Calculated properties

According to r²SCAN+rVV10, the band of the O-H stretch of hydrogen-bonded OH bonded to Si (the lower in wavenumber of 2 such; one mode per cell) at the reacting site after the step Sn-O-H* + HfCl4 → Sn-O-HfCl3* + HCl (earlier: SnCl4 binds at O-H and loses Cl as HCl, then H2O replaces the grafted group's Cl with OH, releasing HCl (three times)) on α-cristobalite SiO₂(101) slab bearing 4.9 single silanols (≡Si-OH) per square nanometer of surface (cell area 1.6 nm²) (remark: not checked against measurements; the product may have lower forms) has an IR intensity per cell with the field normal to the surface of 99 km/mol.
According to PBEsol, the band of the Si-H stretch of SiH bonded to three Si (2 modes per cell) beside the reacting site before the step SiH2Cl2(g) → SiH2Cl* + Cl* (at two bonded surface atoms (bare Ge and bare Ge)) on H-terminated Si(110) (apart from the reaction site) (cell area 1.3 nm²) (remark: not checked against measurements) has an IR intensity per cell with the field normal to the surface of 18 km/mol.
According to r²SCAN+rVV10, the band of the free N-H stretch of hydrogen-bonded NH2 bonded to Hf and Si (one mode per cell) at the reacting site after the step N-H* + HfBr4 → N-HfBr3* + HBr on NH₂/NH-terminated β-Si₃N₄(0001) (6.0 NH₂ nm⁻², 6.0 NH nm⁻²) (cell area 1.5 nm²) (remark: not checked against measurements; the product may have lower forms) has an IR intensity per cell with the field normal to the surface of 11 km/mol.